r2SCAN gives Pd$_5$Ga$_2$Al (Pbam, #55) a DOS at the Fermi level of 0.36 per eV per atom.
r2SCAN predicts that Mn4Rh4Pt5 (I4/m) has a DOS at the Fermi level of 0.85 per eV per atom.
r2SCAN gives BaPd$_4$Zn$_8$ (I4/mmm, #139) a DOS at the Fermi level of 0.39 per eV per atom.
r2SCAN gives Pd$_8$As (I4/mmm, #139) a DOS at the Fermi level of 1.16 per eV per atom.
r2SCAN predicts that SrGaSn$_2$ (C2/c, #15) has a DOS at the Fermi level of 0.44 per eV per atom.
r2SCAN gives SrMg$_5$Al$_2$ (Immm, #71) a DOS at the Fermi level of 0.37 per eV per atom.
r2SCAN gives Y$_2$Pd$_4$GaSn$_3$ (P-4m2, #115) a DOS at the Fermi level of 0.46 per eV per atom.
r2SCAN gives Sc$_5$Sb$_2$P (Pnma, #62) a DOS at the Fermi level of 0.66 per eV per atom.
r2SCAN predicts that MgZrPtCu (F-43m, #216) has a DOS at the Fermi level of 0.61 per eV per atom.
r2SCAN predicts that LaRhSi (P21/c) has a DOS at the Fermi level of 0.30 per eV per atom.
r2SCAN predicts that Sc$_3$As (Cmcm, #63) has a DOS at the Fermi level of 0.75 per eV per atom.
r2SCAN gives Zr3AuN (zirconium gold nitride) (Pm-3m) a DOS at the Fermi level of 0.56 per eV per atom.
r2SCAN gives CaMg$_6$Zn$_6$ (P6/mmm, #191) a DOS at the Fermi level of 0.30 per eV per atom.
r2SCAN predicts that Ca2Zn5Ge (Cmcm) has a DOS at the Fermi level of 0.52 per eV per atom.
r2SCAN predicts that Nb$_2$WMo$_6$ (C2/m, #12) has a DOS at the Fermi level of 0.48 per eV per atom.
r2SCAN gives CaMg4Pd15 (P4/mmm) a DOS at the Fermi level of 0.88 per eV per atom.
r2SCAN predicts that MnCuZn$_2$ (P4/mmm, #123) has a DOS at the Fermi level of 0.33 per eV per atom.
r2SCAN predicts that VPd$_3$ (I4/mmm, #139) has a DOS at the Fermi level of 0.98 per eV per atom.
r2SCAN predicts that ScCoNi$_2$Ga$_4$ (R-3m, #166) has a DOS at the Fermi level of 0.37 per eV per atom.
r2SCAN gives BaAgGa$_2$Sn (Imm2, #44) a DOS at the Fermi level of 0.39 per eV per atom.
r2SCAN gives ZrPd2Pt5 (Fmmm) a DOS at the Fermi level of 0.84 per eV per atom.
r2SCAN predicts that Hf$_4$TiIn (C2/m, #12) has a DOS at the Fermi level of 0.85 per eV per atom.
r2SCAN predicts that ZrCo$_2$Sn$_2$ (Pmmn, #59) has a DOS at the Fermi level of 0.33 per eV per atom.
r2SCAN predicts that LaIr$_3$Sn$_2$ (P6/mmm, #191) has a DOS at the Fermi level of 0.46 per eV per atom.
r2SCAN gives VCrPd (P4/nmm, #129) a DOS at the Fermi level of 0.50 per eV per atom.
r2SCAN+U gives Cs$_4$Ag$_3$CuF$_{12}$ (Im-3m, #229) a DOS at the Fermi level of 0.13 per eV per atom.
r2SCAN predicts that La$_2$Ni$_4$AlSn$_3$ (P-4m2, #115) has a DOS at the Fermi level of 0.70 per eV per atom.
r2SCAN gives Lu$_3$NiGa$_5$ (P-62m, #189) a DOS at the Fermi level of 0.23 per eV per atom.
r2SCAN predicts that Mn$_2$NiGe$_2$ (Pmc2$_1$, #26) has a DOS at the Fermi level of 0.51 per eV per atom.
r2SCAN gives Ca3Mg4Si4 (Immm) a DOS at the Fermi level of 0.11 per eV per atom.
r2SCAN gives ZrRhIn (P-62m, #189) a DOS at the Fermi level of 0.69 per eV per atom.
r2SCAN predicts that SrNi2Zn2 (Fddd) has a DOS at the Fermi level of 0.44 per eV per atom.